| crystal | symmetry | case | functional | remark | result |
|---|---|---|---|---|---|
| Hf4Pt2NiPdGe4 | Cm | - | HSEsol | doubtful: it includes the strain energy of another functional's geometry | mixing enthalpy with respect to R3m Hf2PtNiGe2 and R3m Hf2PtPdGe2 1.910 meV per atom |
| PdNi | P3m1 | - | r2SCAN | - | density of electronic states g(E) within roughly 0.2 eV on either side of the Fermi level 0.892 states/eV per atom; mean Fermi speed 3.562 10⁵ m/s; spin polarization near E_F -56.99 %; maximum local spin moment 0.997 Bohr magnetons |
| Mn4AuC2As(11-20) surface | P-6m2 | 4.4 Å thin film | HSE06 | - | total magnetic moment per atom 1.8 μB per atom |
| Mn2Ga5 | P4/mbm | (100) surface, 13.0 Å film | SevenNet-l3i5 (machine-learned potential) | - | surface formation energy 0.7 J/m² |